Simulation summary

When a Zn atom (bonded to 4 O at 1.89 to 2.27 Å) in low-density amorphous InGaZnO₄ (5.24 g/cm³) (sample 7, generated by quenching, no defect introduced) is calculated with r2SCAN (remark: such values missed their lab check; a learned potential made the glass), the electric quadrupole interaction constant C_Q(⁶⁷Zn) is 36.3 MHz and the electric-field-gradient (EFG) asymmetry η is 0.70.